Compound & Space group & System & Method & Remark & Result \\
\hline
beta-Si3N4 & P63/m & C on N's site next to C on Si's site, charge +1, on the N site with 3 Si at 1.73 Å, atom: C with 3 N at 1.50 to 1.55 Å and 1 C at 1.68 Å, part of the defect & HSE06 ΔSCF on r2SCAN geometries & such values missed their lab check & C 1s XPS chemical shift vs. C on the Si site (q = 0) -0.20 eV \\
elementary step CH$_3$CH(O)CHN(CH$_2$)CH$_2$* + * → CH$_3$CHCHN(CH$_2$)CH$_2$* + O* on NiSi$_2$(111) with Si termination & - & - & RPBE//rev-vdW-DF2 & - & activation barrier relative to the adsorbed reactant 1.20 eV \\
NH$_3$* + F* → NH$_2$* + HF* step on the (211) surface of Rh & - & - & RPBE//rev-vdW-DF2 & not checked against measurements & reaction energy with each species adsorbed separately 0.27 eV \\
amorphous TiSi (a-TiSi) & - & melt-quenched & DFT-PBEsol & a learned potential made the glass & DOS at E$_F$ 0.65 states/(eV atom); energy above the Pnma crystal 0.269 eV/atom \\